a photodiode's simulation (drift-diffusion, with HSE06's gap and AMSET on r2SCAN's bands) predicts that Cd<sub>4</sub>MgS<sub>4</sub>Te in I-4 (wavelength: 670, thickness: 2500, diameter: 30, bias: 5, gap: HSE06, bands: semilocal) has a QE (λ = 670 nm) of 0.00 % and a η × f<sub>3dB</sub> of 0.00 GHz.